Compound	Space group	Case	Functional	Remark	Result
monoclinic HfO$_{2}$	-	Ti-on-Hf substitution adjacent to a F-on-O substitution, O site surrounded by 3 Hf atoms averaging 2.08 Å away, m$_{tot}$(q = 0) = 1 μB, m$_{tot}$(q = -1) = 2 μB	r2SCAN	-	generalised configuration coordinate offset ΔQ between the 0 and -1 charge states 1.41 amu^½ Å; largest single-atom relaxation between charge states 0 and -1 0.11 Å
3C-SiC	F-43m	Co on Si's site, net spin 4 μB at charge -1 and 3 μB at charge -2	r2SCAN	the spin is unsure	generalised configuration coordinate offset ΔQ between the -1 and -2 charge states 0.42 amu^½ Å; largest single-atom relaxation between charge states -1 and -2 0.02 Å
c-Si	-	Si interstitial adjacent to substitutional Zn, spin state with total moment 0 μB for defect charge +2 and 1 μB for defect charge +1	r2SCAN	it has rearranged away from the named sites	generalised configuration coordinate offset ΔQ between the +2 and +1 charge states 0.28 amu^½ Å; largest single-atom relaxation between charge states +2 and +1 0.01 Å